Calculated properties

crystal & system & functional & remark & result \\
\hline
(0001) face of AlN with three quarters of its outermost aluminum atoms bound to NH₂ and the remainder to NH₃ & F atom (in HF; bonded to H; accepting 2 H bonds from N, donating an H bond to N) of reacted ClF3 (split into ClF2 (with no bond to the surface) and F (on H)), adsorbed at an areal density of 1.00/nm² & r²SCAN ΔSCF on r²SCAN+rVV10 geometries & its lab check passed, but had no case like this; the slab has an unscreened polarization field; the slab's own field lowers the top's lines by roughly 0.55 eV against the substrate's; other products may be lower & core-level F 1s binding energy (from the vacuum level of the adsorbate-free surface, calibrated to one measured line) 687.47 eV \\
bare (010)-oriented β-Ga₂O₃ surface & F atom (bonded to C; F-C 1.32 Å; one of 3 alike) of intact adsorbed hexafluoroacetylacetone (enol), adsorbed at an areal density of 0.73/nm² & r²SCAN ΔSCF on r²SCAN+rVV10 geometries & its lab check passed, but had no case like this; the surface is metastable, as it has a lower form; at best metastable, as a reacted form is lower; a bond of the surface opens & core-level F 1s binding energy (from the vacuum level of the adsorbate-free surface, calibrated to one measured line) 694.49 eV \\
F-terminated monoclinic HfO₂(001) (7.6 bridging F/nm²) & F atom (bonded to Hf of the surface) of reacted ClF3 (split into ClF2 (on O) and F (on Hf)), adsorbed at an areal density of 0.95/nm² & PBEsol ΔSCF on r²SCAN+rVV10 geometries & its lab check passed, but had no case like this; one of several forms of this termination; the surface is metastable, as it has a lower form; other products may be lower & core-level F 1s binding energy (from the vacuum level of the adsorbate-free surface, calibrated to one measured line) 689.93 eV \\
(2×1)-reconstructed Si(100) surface with each dimer atom capped by one F & F atom (bonded to Si of the surface; one of 3 alike) of reacted NF3 (split into N (on Si) and 3 × F (on Si)), adsorbed at an areal density of 0.85/nm² & HSE06 ΔSCF on r²SCAN+rVV10 geometries & other products may be lower & core-level F 1s binding energy (from the vacuum level of the adsorbate-free surface, calibrated to one measured line) 693.07 eV \\
bare hexagonal La2O3(0001) & F atom (bonded to C, and to La of the surface) of intact adsorbed hexafluoroacetylacetone (enol), coverage 0.83 per nm² & HSE06 ΔSCF on r²SCAN+rVV10 geometries & its lab check passed, but had no case like this; a little less sure, as it converged slowly & core-level F 1s binding energy (from the vacuum level of the adsorbate-free surface, calibrated to one measured line) 692.85 eV \\
bare Co(0001) & F atom (bonded to W, and to 2 Co of the surface) of intact adsorbed WF6, coverage 1.19 per nm² & RPBE ΔSCF on r²SCAN+rVV10 geometries & its lab check passed, but had no case like this; partly dissociated, with a bond stretched by over 18% & core-level F 1s binding energy (from the Fermi level, calibrated to one measured line) 683.64 eV \\
bare GaN(101̄0) surface & F atom (in F5W; bonded to W; F-W 1.83 Å; one of 3 alike) of the adsorbed product of the step WF6 → WF5* + F*, adsorbed at an areal density of 1.01/nm² & PBEsol ΔSCF on r²SCAN+rVV10 geometries & its lab check passed, but had no case like this; the product may have lower forms; less sure, as electrons probably drifted into a level that the hole pulls down & core-level F 1s binding energy (from the vacuum level of the adsorbate-free surface, calibrated to one measured line) 690.47 eV \\